formula & space group & case & theory & remark & result \\
\hline
Al2CO & I-42d & - & AM05 & - & volume per atom 11.3 Å³ per atom \\
half-Heusler IrTiAs & - & - & PET-OMAD-S (machine-learned potential) & - & bulk modulus K 154 GPa \\
AgW₂Ta₂ & I4/mmm, No. 139 & - & MACE-MPA-0 (machine-learned potential) & doubtful: it relaxed to a cell whose proportions differ from the given one's by over 8% & bulk modulus K 189 GPa \\
SrC2N2Se2 & C2/c & - & PET-OMat-S (machine-learned potential) & without LO-TO splitting & highest optical phonon frequency at Γ 2069 cm^-1 \\
ordered Li₃Sb₀.₅As₀.₅ & P6̄m2, No. 187 & 1 + 1 superlattice & BEEF-vdW & - & volume per atom 17.8 Å³ per atom \\
ordered W₀.₅Mo₂.₅Nb & I4/mmm, No. 139 & - & AM05 & - & volume per atom 15.8 Å³ per atom \\
Mo₄W₃Ta & Pmm2, No. 25 & - & HSE06 hybrid DFT & - & volume per atom 16.1 Å³ per atom \\
Sn₃Co₂ & P3̄m1, No. 164 & - & HISS & - & theoretical E_gap 0.00 eV \\
AgLiAu₆ & Cmmm, No. 65 & - & HSE06 hybrid DFT & - & volume per atom 17.1 Å³ per atom \\
NbTaBa₂O₇ & Cm, No. 8 & - & r2SCAN meta-GGA & - & static dielectric constant ε0 7.6 \\
In₃Co₂Nb₃ & P6̄2m, No. 189 & - & BLYP & - & total magnetic moment per atom 0.23 μB per atom \\
InAlP2 & P3m1 & - & PET-OMat-S+D3(BJ) (machine-learned potential) & - & volume per atom 22.8 Å³ per atom \\